Computed values

derived from HSE06, and from the study of doping limits (r2SCAN, against HSE06's band edges) run on MgHgSi2P4 (No. 82) finished: span between the two doping limits = 1.47 eV
derived from HSE06, and from the study of doping limits (r2SCAN, against HSE06's band edges) run on MgZn3Te4 (I-42m) finished: span between the two doping limits = 2.29 eV
derived from HSE06, and from the study of doping limits (r2SCAN+rVV10, against HSE06's band edges) run on CsSmCdTe3 (cesium samarium cadmium telluride) (No. 63) finished: span between the two doping limits = 1.95 eV
derived from HSE06, and from the study of doping limits (r2SCAN+rVV10, against HSE06's band edges) run on In4HfSe8 (R3m) finished: span between the two doping limits = 0.78 eV
derived from HSE06, and from the study of doping limits (r2SCAN, against HSE06's band edges) run on CsSrP (cesium strontium phosphide) (No. 62) finished: span between the two doping limits = 1.67 eV
derived from HSE06, and from the study of doping limits (r2SCAN, against HSE06's band edges) run on Al2GeTe (No. 122) finished: span between the two doping limits = 1.14 eV
derived from HSE06, and from the study of doping limits (r2SCAN+rVV10, against HSE06's band edges) run on Cd4TeS3 (No. 160) finished: span between the two doping limits = 1.93 eV
derived from HSE06, and from the study of doping limits (r2SCAN+rVV10, against HSE06's band edges) run on half-Heusler TiPtSn (F-43m) finished: span between the two doping limits = 1.79 eV
derived from HSE06, and from the study of doping limits (r2SCAN+rVV10, against HSE06's band edges) run on rhombohedral K2Sn2O3 finished: span between the two doping limits = 2.42 eV
derived from HSE06, and from the study of doping limits (r2SCAN, against HSE06's band edges) run on Cu2BeSiTe4 (No. 82) finished: span between the two doping limits = 0.71 eV
derived from HSE06, and from the study of doping limits (r2SCAN, against HSE06's band edges) run on chalcopyrite LiGaTe2 finished: span between the two doping limits = 1.49 eV
derived from HSE06, and from the study of doping limits (r2SCAN, against HSE06's band edges) run on Hg3CdTe4 (P-43m) finished: span between the two doping limits = 1.24 eV
derived from HSE06, and from the study of doping limits (r2SCAN, against HSE06's band edges) run on ZrSnO4 (zirconium tin oxide) (No. 65) finished: span between the two doping limits = 3.55 eV
derived from HSE06, and from the study of doping limits (r2SCAN, against HSE06's band edges) run on rock-salt CdS (No. 225) finished: span between the two doping limits = 1.91 eV
derived from HSE06, and from the study of doping limits (r2SCAN, against HSE06's band edges) run on kesterite Cu2CdSnS4 finished: span between the two doping limits = 0.54 eV
derived from HSE06, and from the study of doping limits (r2SCAN, against HSE06's band edges) run on CaV2O6 (calcium vanadium oxide) (No. 12) finished: span between the two doping limits = 1.44 eV
derived from HSE06, and from the study of doping limits (r2SCAN, against HSE06's band edges) run on ferroelectric LiNbO3 (No. 161) finished: span between the two doping limits = 2.45 eV
derived from HSE06, and from the study of doping limits (r2SCAN+rVV10, against HSE06's band edges) run on Cd2GeSe4 (No. 82) finished: span between the two doping limits = 1.61 eV
derived from HSE06, and from the study of doping limits (r2SCAN+rVV10, against HSE06's band edges) run on AgZnGaSe3 (silver zinc gallium selenide) (No. 8) finished: span between the two doping limits = 0.87 eV
derived from HSE06, and from the study of doping limits (r2SCAN, against HSE06's band edges) run on Dy3NSe3 (Pnma) finished: span between the two doping limits = 2.03 eV
derived from HSE06, and from the study of doping limits (r2SCAN, against HSE06's band edges) run on MgB4 (Pnma) finished: span between the two doping limits = 2.42 eV
derived from HSE06, and from the study of doping limits (r2SCAN, against HSE06's band edges) run on tetragonal Sr2ZnMoO6 finished: span between the two doping limits = 2.21 eV
derived from HSE06, and from the study of doping limits (r2SCAN, against HSE06's band edges) run on Cu2InAlSe3S (P1) finished: span between the two doping limits = 1.35 eV
derived from HSE06, and from the study of doping limits (r2SCAN+rVV10, against HSE06's band edges) run on HgGaSbTe (R3m) finished: span between the two doping limits = 0.38 eV